Calculated properties

NaGaNpO5 (C2/c)
functional: r²SCAN
electron effective mass in a direction tilted 4 degrees from the c axis: 1.6 m0
electron effective mass along [010]: 7.3 m0
me* at 4° from the (100) plane normal: 14 m0

LiPaI4 (C2/m)
functional: r2SCAN+rVV10
me* along c: 0.74 m0
electron effective mass along [010]: 1.7 m0
conduction-band effective mass along the bc-plane normal: 42 m0

NaMoO(PO4) (C2/c)
functional: r2SCAN+U
me* along c: 0.21 m0

TlCuZrSeS2 (Cmcm)
functional: r²SCAN
electron effective mass along a: 0.33 m0
me* along c: 3.2 m0
electron effective mass along [010]: 10 m0

RbFeOsO6 (P312)
functional: r2SCAN+U
electron effective mass in the ab plane: 1.3 m0
me* along c: 3.7 m0

BaLa2Te4 (Pnma)
functional: r2SCAN+rVV10
electron effective mass along [010]: 0.46 m0
me* along c: 0.59 m0
electron effective mass along a: 0.70 m0

α-gallium phosphate (P3121)
functional: r²SCAN
electron effective mass in the ab plane: 0.52 m0
me* along c: 0.49 m0

BaPdF5 (P-1)
functional: r²SCAN
electron effective mass me* at 2° to [101]: 1.4 m0
electron effective mass m* along a direction tilted 14° from the reciprocal axis b*: 12 m0

Na2PHS4 (Pmn21)
functional: r2SCAN+rVV10
me* along c: 0.50 m0
electron effective mass along [010]: 0.93 m0
electron effective mass along a: 1.8 m0

ZnInGaSe4 (I-4)
functional: r2SCAN+rVV10
electron effective mass in the ab plane: 0.15 m0
me* along c: 0.18 m0

C6H4N6 (P21/c)
functional: r2SCAN+rVV10
electron effective mass along [010]: 3.2 m0
electron effective mass in a direction tilted 7 degrees from the c axis: 5.5 m0
me* at 7° from the (100) plane normal: 30 m0

Rb3Fe2I8 (P1)
functional: r2SCAN+U+rVV10
[1−10]-direction electron mass: 1.9 m0
[110]-direction electron mass: 13 m0